PET-MAD-S 1.6 (machine-learned potential) predicts that La2Au3Sb (Pmm2) (+0.5% biaxial strain in the (001) plane) has an energy relative to the unstrained cell of 0.321 meV/atom and a mean in-plane stress, positive in tension of 0.397 GPa. DFT (PBEsol) predicts that Cd3SeTe2 (I-4m2) (-3.6% strain along [100], no Poisson relaxation) (remark: doubtful) has an energy relative to the unstrained cell of 10.05 meV/atom. DFT (PBEsol) predicts that 4H-Ag (P63/mmc) (-1.2% biaxial strain in the (0001) plane) (remark: doubtful) has an energy relative to the unstrained cell of 3.375 meV/atom. SevenNet-l3i5 (machine-learned potential) predicts that Ti3Hf2CN4 (R3m) ([0001], [1-100] shear strain component = +1.5%) has an energy relative to the unstrained cell of 1.179 meV/atom and a shear stress of 2.377 GPa. r²SCAN+D3(BJ) predicts that SnPt2S3Se3 (P3m1) (+1.5% uniaxial strain along [11-20], other dimensions held) has an energy relative to the unstrained cell of 2.422 meV/atom and a uniaxial stress, positive in tension of 2.486 GPa. r²SCAN+D3(BJ) gives Al2SeS (P3m1) (+4.5% (0001) biaxial strain, out-of-plane dimension fixed) (remark: doubtful) an energy relative to the unstrained cell of 37.55 meV/atom. CHGNet 0.3.0+D3(BJ) (machine-learned potential) gives AgCu3Br4 (P-43m) (-1% (001) biaxial strain) an energy relative to the unstrained cell of -0.063 meV/atom and a mean in-plane stress, positive in tension of -0.005 GPa. DFT (PBE) gives ScInN2 (Cm) (-1.5% uniaxial strain along [010]) an energy relative to the unstrained cell of 2.779 meV/atom and a uniaxial stress, positive in tension of -4.732 GPa. SevenNet-0 (machine-learned potential) gives Nb2LiNaO6 (R3) (uniaxial strain ε = +1.5% along [0001]) an energy relative to the unstrained cell of 1.136 meV/atom and a uniaxial stress, positive in tension of 2.053 GPa. CHGNet 0.3.0 (machine-learned potential) gives PtRbCsI6 (F-43m) (-2.4% (111) biaxial strain, out-of-plane dimension fixed) an energy relative to the unstrained cell of 3.325 meV/atom and a mean in-plane stress, positive in tension of -0.570 GPa. PET-OMAD-S (machine-learned potential) gives Al2Ga3InN6 (Cm) (+2% (001) biaxial strain) an energy relative to the unstrained cell of 10.59 meV/atom and a mean in-plane stress, positive in tension of 7.054 GPa. EAM (force field) gives PtCo2Fe (Pmm2) (uniaxial strain ε = +0.8% along [010]) an energy relative to the unstrained cell of 0.604 meV/atom and a uniaxial stress, positive in tension of 2.101 GPa. DFT-LDA predicts that Sc2InAlN4 (P2/m) (-1% biaxial strain in the (001) plane) has an energy relative to the unstrained cell of 3.632 meV/atom and a mean in-plane stress, positive in tension of -5.301 GPa. r2SCAN meta-GGA predicts that In7AlN8 (Pm) (-1% biaxial strain in the (001) plane) has an energy relative to the unstrained cell of 2.859 meV/atom and a mean in-plane stress, positive in tension of -2.871 GPa. DFT-LDA predicts that PbMg (P4/mmm) (+3.6% (001) biaxial strain, out-of-plane dimension fixed) (remark: doubtful) has an energy relative to the unstrained cell of 19.95 meV/atom. MACE-MPA-0 (machine-learned potential) predicts that TiHfPb2O6 (Pmm2) (+1.6% (001) biaxial strain) has an energy relative to the unstrained cell of 4.596 meV/atom and a mean in-plane stress, positive in tension of 3.379 GPa.